Calculated properties

ordered Sn0.25Ge0.75 (No. 164), under biaxial strain of +0.8% in the (0001) plane by PET-OMat-S (machine-learned potential) -> lowest optical phonon at the zone centre (negative if imaginary) 31.49 cm⁻¹
rutile (TiO2), under biaxial strain of -0.5% in the (001) plane by r²SCAN -> lowest optical phonon at the zone centre (negative if imaginary) 81.13 cm⁻¹, mean electronic relative permittivity 7.018, long-wavelength refractive index (mean over directions) 2.649, birefringence (extraordinary less ordinary index) 0.215 [observed: unstrained TiO2 (rutile, P42/mnm): electronic permittivity 7.33 (low temperature), refractive index 2.903 (at 589 nm, higher of two principal indices), size of the birefringence 0.287 (visible)]
MnCo3 (Pmmm) by MACE-MPA-0 (machine-learned potential) -> lowest optical phonon at the zone centre (negative if imaginary) 135.2 cm⁻¹
Th2Pd (No. 140), constrained to the Th2Cu lattice by GGA-PBEsol -> lowest optical phonon at the zone centre (negative if imaginary) 67.49 cm⁻¹
WTiV2O8 (No. 12) by PET-OMat-S (machine-learned potential) -> lowest optical phonon at the zone centre (negative if imaginary) 38.75 cm⁻¹
auricupride (AuCu3), uniaxial [001] strain of +2% by EAM (force field) -> lowest optical phonon at the zone centre (negative if imaginary) 117.1 cm⁻¹
InGaNAs (P3m1) by SevenNet-l3i5 (machine-learned potential) -> lowest optical phonon at the zone centre (negative if imaginary) 63.04 cm⁻¹
zinc-blende ZnS (No. 216), under biaxial strain of +3% in the (001) plane by r2SCAN+D3(BJ) -> lowest optical phonon at the zone centre (negative if imaginary) 266.3 cm⁻¹